First-principles data

At the PBE0 level, Ba$_5$Si$_8$O$_{21}$ (No. 15) shows a clamped-ion dielectric permittivity ε(∞) of 2.57, a minimum optical phonon frequency at q = 0 of -56 cm^-1 and a max. Gamma-point phonon frequency (incl. LO/TO splitting) of 1212 cm^-1.
According to r2SCAN, In$_3$SnO$_6$ (No. 146) has a ρ(300 K) for 8 nm × 8 nm wire from r2SCAN of 85.0 micro-ohm cm.